crystal  symmetry  functional  remark  harmonic enthalpy of formation at 298 K (from solid Zr and N2 gas at 1 bar) [eV/atom]
rock-salt ZrN  Fm-3m  r2SCAN+rVV10//rev-vdW-DF2  not checked against measurements  -2.029